According to HSE03, Ti₂TaSi₆ (No. 21) has a computed energy gap of 0.00 eV.